DFT results

1. Cs$_{2}$KTa(O$_{2}$)$_{4}$ [I$\bar{4}$2m, #121]: DFT (r2SCAN) cell volume per atom 17.8 Å³ per atom
2. defect chalcopyrite CdIn$_{2}$Te$_{4}$: AMSET without the carriers' screening of phonons (r2SCAN's bands fitted to HSE06's, with spin-orbit coupling) electron mobility at 900 K (AMSET) 53 cm²/(V s), n-type PF_max at 900 K calculated with AMSET 18.5 μW/(cm K²), Seebeck coefficient calculated with AMSET at 900 K and an electron concentration of 10¹⁹ cm⁻³ -314 μV/K, maximum n-type thermoelectric figure of merit at 900 K for an assumed κ$_{L}$ 0.66, AMSET electron mobility along the second-best axis at 900 K 62 cm²/(V s), electron POP scattering rate at 900 K (undoped crystal) 110.1 per ps
3. AlW$_{3}$O$_{8}$ [P$\bar{1}$, #2]: r2SCAN+U magnetization M 0.00 μB per atom
4. Y$_{2}$InSe [Cmcm, #63]: DFT (PBEsol) room-temperature resistivity 45.0 μΩ cm
5. AuScSe$_{2}$ [R$\bar{3}$m, #166]: DFT (r2SCAN) magnetization M 0.00 μB per atom
6. ZnBeTe$_{2}$ [P$\bar{4}$m2, #115]: r2SCANh static dielectric constant ε$_{0}$ 9.1
7. CaCoSi$_{2}$(0 1 0) slab [Cmcm, #63], spin-restricted: DFT (r2SCAN) surface formation energy 1.15 J/m^2
8. Zr4CoGa [P4/mcc], no spin: DFT (r2SCAN) ΔE$_{f}$ -0.32 eV atom⁻¹